[PBEsol on HSE06 geometries] polar-oriented GaN with SiO₂ overlayers, Ga dangling bond (backed by three N) with added O (charge +1; 0.3 Å into the GaN from the interface at the Ga face (0001) of GaN; nearest its centre are Ga at 0.9 Å, O at 0.9 Å and N at 1.8 Å) in a stack (remark: atoms' shifts narrowly missed their lab check; one small model of the interface): defect-induced initial-state Ga 2p binding-energy shift for one atom 3.1 Å from the defect center (higher-valued of 2 site types at that distance) = 0.47 eV, change in initial-state O 1s binding energy caused by the defect at one atom 3.2 Å from its centre = 0.58 eV, change in initial-state Ga 2p binding energy caused by the defect at one atom 3.2 Å from its centre = 0.48 eV, change in initial-state Ga 2p binding energy caused by the defect at one atom 3.3 Å from its centre = 0.82 eV, change in initial-state O 1s binding energy caused by the defect at one atom 3.4 Å from its centre = 0.42 eV, change in initial-state Ga 2p binding energy caused by the defect at one atom 3.5 Å from its centre = 0.53 eV
[PBEsol on HSE06 geometries] polar-oriented Al₀.₂₅Ga₀.₇₅N with SiO₂ overlayers, Ga dangling bond (backed by three N) (charge 0; spin moment 1 μB; 0.5 Å into the Al0.25Ga0.75N from the interface at the metal face (0001) of Al0.25Ga0.75N; nearest its centre are Ga at 0.0 Å, N at 2.0 Å and N at 2.0 Å) in a stack (remark: atoms' shifts narrowly missed their lab check; one small model of the interface): change in initial-state Ga 2p binding energy caused by the defect at one atom 0.0 Å from its centre = 0.27 eV, defect-induced N 1s XPS binding energy shift in the initial-state approximation, averaged over the 2 atoms forming the lower-valued of 2 sets located 2.0 Å from the center of the defect = 0.03 eV, defect-induced initial-state N 1s binding-energy shift for one atom 2.0 Å from the defect center (higher-valued of 2 site types at that distance) = 0.11 eV, change in initial-state O 1s binding energy caused by the defect at one atom 3.1 Å from its centre = 0.13 eV, change in initial-state Al 2p binding energy caused by the defect at one atom 3.2 Å from its centre = -0.02 eV, mean initial-state Ga 2p core-level shift (CLS) in binding energy due to the defect for 3 atoms at 3.2 Å from its centre = 0.02 eV
[PBEsol on HSE06 geometries] Al₀.₂₅Ga₀.₇₅N coherently grown on (0001)-oriented GaN, N vacancy (charge -1; 1.6 Å into the GaN from the interface at the Ga face (0001) of GaN; nearest its centre are Ga at 1.8 Å, Ga at 1.8 Å and Ga at 1.8 Å) in a stack (remark: atoms' shifts narrowly missed their lab check; one small model of the interface; the alloy is an ordered stand-in): defect-induced Ga 2p XPS binding energy shift in the initial-state approximation, averaged over the 3 atoms forming the lower-valued of 2 sets located 1.8 Å from the center of the defect = -0.30 eV, defect-induced initial-state Ga 2p binding-energy shift for one atom 1.8 Å from the defect center (higher-valued of 2 site types at that distance) = -0.25 eV, mean initial-state N 1s core-level shift (CLS) in binding energy due to the defect for 3 atoms at 3.0 Å from its centre = -0.19 eV, mean initial-state N 1s core-level shift (CLS) in binding energy due to the defect for 2 atoms at 3.1 Å from its centre = -0.26 eV, change in initial-state Ga 2p binding energy caused by the defect at one atom 3.2 Å from its centre = -0.38 eV, mean initial-state N 1s core-level shift (CLS) in binding energy due to the defect for 2 atoms at 3.2 Å from its centre = -0.43 eV